DFT results

Within WC, Ru2GeSi (space group Pmn21) (on the lattice of Ni2GeSi) is found to have a DOS near E_F (about ±0.2 eV) of 0.777 states/eV per atom. Within PBE+D3(BJ), BaGeAs₂ (space group P3m1) (with the lattice vectors of PbGeAs₂) is found to have a mean nearest-neighbor separation of 2.564 Å and an average nearest-neighbor distance at the 3-coordinate Ba site of 3.028 Å.